{"compound": "Cs2SSe2", "space_group": "No. 31", "method": "HSE06", "calculated minimum direct energy gap [eV]": 1.77, "bandgap calculated with spin–orbit coupling (SOC) [eV]": 1.73}